Computed values

one adsorbed aluminum atom at a step with a triangular microfacet (B type) on the (111) surface of platinum by transition-state theory on PBEsol (remark: the same calculation in r2SCAN+rVV10 missed its lab check on barriers) → Γ_hop per path on the terrace at 25 °C 1.9e+08 s⁻¹, Γ_hop per path on the terrace at 100 °C 1.4e+09 s⁻¹, Γ_hop per path on the terrace at 250 °C 1.4e+10 s⁻¹, Γ_hop per path on the terrace at 400 °C 5.1e+10 s⁻¹
a single Pt adatom at a close-packed step of Al(100) by transition-state theory on PBEsol with r²SCAN+rVV10's prefactor (remark: the same calculation in r2SCAN+rVV10 missed its lab check on barriers; the prefactor is assumed, and may be tenfold off; only a scale, as the barrier is under 3 kT) → Γ_hop per path on the terrace at 25 °C 8.4e+11 s⁻¹, Γ_hop per path on the terrace at 100 °C 1.1e+12 s⁻¹, Γ_hop per path on the terrace at 250 °C 1.5e+12 s⁻¹, Γ_hop per path on the terrace at 400 °C 1.8e+12 s⁻¹